* Ti3NbAl2 (space group P-3m1): r2SCAN minimum optical phonon frequency ω_min at the Γ point (imaginary modes negative) 98.94 cm-1